Calculated properties

When CrMoRu (Imma) is calculated with DFT-HSE06, the density of states N(E) averaged over approximately E<sub>F</sub> ± 0.4 eV is 0.563 states/eV per atom, the G<sub>H</sub> is 121.2 GPa, the E<sub>VRH</sub> is 318.4 GPa, the maximum zone-centre phonon frequency ω<sub>max</sub> of the modelled cell is 402.1 cm^-1, the ΔH<sub>mix</sub> relative to Cr<sub>2</sub>Ru (Fd-3m) and Mo<sub>2</sub>Ru (Fd-3m) is 10.62 meV atom⁻¹ and the Poisson's ratio (Hill) is 0.314.
We ran rSCAN on NiGe<sub>2</sub> (nickel digermanide) (Fm-3m) and found that its density of states N(E) averaged over approximately E<sub>F</sub> ± 0.2 eV is 0.345 states/eV per atom and its average electron speed at the Fermi level is 8.383 10⁵ m/s.
When NiRhF6 (R-3) (+1.2% biaxial strain in the (0001) plane) is calculated with DFT-HSE06, the maximum local spin moment is 1.790 μB.
We ran DFT-r2SCAN on BaZn3Ga (I4mm) and found that its crystallographic density D<sub>x</sub> is 6.113 g cm⁻³, its mean nearest-neighbor separation is 2.787 Å, its unit-cell edge length a is 4.527 Å, its c is 10.69 Å and its average distance from the Ba site to its 16 nearest neighbors is 3.488 Å.